Simulation summary

* low-density amorphous structure of InGaZnO₄ at 5.53 grams per cubic centimetre, O atom (bonded to 1 In, 1 Ga and 1 Zn at 1.78 to 2.15 Å), no defects, quench #4: r2SCAN with semicore states (remark: such values missed their lab check; a learned potential made the glass) quadrupole coupling C_Q of ¹⁷O 5.35 MHz